Simulation summary

an optimally tuned hybrid (PBE-based, with a spin-orbit correction) predicts that beta-O₃TeTl₂ has an offset of the lowest direct gap above the band gap, calculated with the optimally tuned hybrid of 0.02 eV.
an optimally tuned hybrid (PBE-based, with a spin-orbit correction) gives BiCd2AlO6 (P21/c) an offset of the lowest direct gap above the band gap, calculated with the optimally tuned hybrid of 0.00 eV.
an optimally tuned hybrid (PBE-based, with a spin-orbit correction) predicts that InAl2As3 (Cc) has an offset of the lowest direct gap above the band gap, calculated with the optimally tuned hybrid of 0.00 eV.
an optimally tuned hybrid (PBE-based, with a spin-orbit correction) predicts that HgO₂Rb₂ (No. 139) has an offset of the lowest direct gap above the band gap, calculated with the optimally tuned hybrid of 0.18 eV.